Calculated properties

Calculations on Ag2Mg2CO (R3m) (-0.8% biaxial strain in the (0001) plane) with SevenNet-l3i5 (machine-learned potential) yield an E_strained − E_unstrained of 0.797 meV/atom and an average in-plane stress (tensile positive) of -0.998 GPa.